- NaLi3B2F10 (C2/m): GW (G0W0@r2SCAN) computed VBM–CBM gap 12.2 eV
- HfRhNiCu (Pmmm), (001) plane strained biaxially by +1.6%: DFT-PBEsol computed VBM–CBM gap 0.0 eV
- GeSiS4 (I-4): TASK computed VBM–CBM gap 3.3 eV
- SiGe (P3m1): DFT-r2SCAN computed VBM–CBM gap 0.6 eV; vs experiment: Si0.5Ge0.5 (alloy, amorphous): optical gap 1.45 eV (film, hydrogenated a-Si,Ge:H, about 50 at.% Ge, glow discharge, Tauc plot)
- Pb3Ge5 (Amm2), (010) plane strained biaxially by +1.5%: HSEsol+SOC computed VBM–CBM gap 0.0 eV
- SbSe5 (P2/m): DFT-HSE06 computed VBM–CBM gap 0.0 eV
- K2Li2ThS4 (C2/m): DD-r2SCANH computed VBM–CBM gap 4.5 eV
- GePtO4 (Cmmm): DFT-HSE06 computed VBM–CBM gap 1.2 eV